Calculated properties

compound	space group	case	method	remark	result
CoNiPt₄	P4/mmm	[100] axis strained uniaxially by +1.5%	r2SCAN	-	lowest optical phonon at the zone centre (negative if imaginary) 59.77 cm⁻¹
magnesium selenate (MgSeO₄)	Cmcm	-	PBEsol	-	lowest optical phonon at the zone centre (negative if imaginary) 113.5 cm⁻¹; mean lattice thermal conductivity at 300 K 7.269 W/(m K); mean lattice thermal conductivity at 300 K with a single isotope of each element 7.357 W/(m K)
Be₂P₄PbSi	I4̄	-	r2SCAN	-	lowest optical phonon at the zone centre (negative if imaginary) 114.2 cm⁻¹; mean lattice thermal conductivity at 300 K 28.23 W/(m K); lattice thermal conductivity across the c axis at 300 K 29.65 W/(m K); lattice thermal conductivity along the c axis at 300 K 25.38 W/(m K); mean lattice thermal conductivity at 300 K with a single isotope of each element 28.50 W/(m K)
Au₂NbV	P4/mmm	-0.75% (110) biaxial strain	r2SCAN	-	lowest optical phonon at the zone centre (negative if imaginary) 77.53 cm⁻¹
Ag₂BeSe₄Ti	I4̄	-	r2SCAN	-	lowest optical phonon at the zone centre (negative if imaginary) 32.43 cm⁻¹
Ba5Bi2OSe	P4/mmm	-	HSE06	-	lowest optical phonon at the zone centre (negative if imaginary) -61.40 cm⁻¹
PbSiS4	I-4	-	r2SCAN	-	lowest optical phonon at the zone centre (negative if imaginary) 80.49 cm⁻¹; lattice thermal conductivity along the c axis at 300 K 4.453 W/(m K)
As₂In₅N₂P	R3m	+2.4% (0001) biaxial strain	PET-OMAD-S (machine-learned potential)	-	lowest optical phonon at the zone centre (negative if imaginary) 31.65 cm⁻¹
W4S3Se5	P3m1	-	GFN1-xTB (tight binding)	doubtful: it relaxed to a cell whose proportions differ from the given one's by over 8%	lowest optical phonon at the zone centre (negative if imaginary) 15.62 cm⁻¹
Hf₂O₈PbSi	Cmm2	-	BEEF-vdW	-	lowest optical phonon at the zone centre (negative if imaginary) 72.62 cm⁻¹
BaTe₄Tl₂	Cccm	-	r2SCAN	-	lowest optical phonon at the zone centre (negative if imaginary) 24.14 cm⁻¹
AlHfO₆Ta	P4₂nm	at the lattice parameters of ScHfTaO₆	r2SCAN+D3(BJ)-ATM	-	lowest optical phonon at the zone centre (negative if imaginary) 40.76 cm⁻¹; mean electronic relative permittivity 4.398; long-wavelength refractive index (mean over directions) 2.097; birefringence (extraordinary less ordinary index) 0.131